When the reaction [C7H5O2]* + HfCl4 → Cl* + [C7H5O2]HfCl3 at a full inhibitor layer of benzoic acid (bound by PhCOOH + OH* → C7H5O2* + H2O; 3.4 per nm²) on amorphous SiO2 with 4.1 OH per nm² (1.45 nm² cell, gas at 10 Pa) is calculated with transition-state theory on optB88-vdW//r²SCAN+rVV10 (remark: not checked against measurements; an unconfirmed saddle; one patch of a glass that a learned potential made; the slab has a lower form; with estimated vibrations), the Arrhenius activation energy of the reaction from the adsorbed state (250 °C) is 1.20 eV, the log10 of the rate constant of the reaction from the adsorbed state in s⁻¹ (250 °C) is 1.5, the log10 of the reverse rate constant in s⁻¹ (250 °C) is 6.3 and the log10 of the reaction probability per collision (250 °C) is -6.3.
We ran optB88-vdW//r²SCAN+rVV10 on the reaction MoOCl4 → MoOCl3* + Cl* on amorphous HfO2 with 6.7 OH/nm² (1.19 nm² cell) (remark: r2SCAN+rVV10 missed its lab check on barriers; a lower path may exist; a proton moves first, over the path's highest saddle; one patch of a glass that a learned potential made; other bonds change too) and found that its transition-state energy (relative to the separated reactants, after a proton's move) is -1.58 eV.
When the reaction Co(CO)3(NO) → Co(CO)3* + NO* at a full inhibitor layer of butanethiol (bound by BuSH → C4H9S* + ½ H2; 5.6 per nm²) on bare TiN(100) slab (1.78 nm² cell) is calculated with optB88-vdW//r²SCAN+rVV10 (remark: not checked against measurements; other bonds change too; the inhibitors move aside, over an unknown barrier; the reference layer relaxed to a lower form; the top is only an upper limit; the top may be a constrained point on the way into the layer), the transition-state energy (relative to the separated reactants) is 2.28 eV and the shift of the transition-state energy by the inhibitor (inhibited less uninhibited surface, each at its best site) is 3.35 eV.